Calculated properties

Within PBEsol, AlIn$_5$As$_4$Sb$_2$ (C222, orthorhombic) is found to have an energy of mixing ΔE$_{mix}$ (reference states: In$_3$As$_2$Sb and Al$_3$As$_2$Sb, both in space group I-4m2) of -0.932 meV per atom.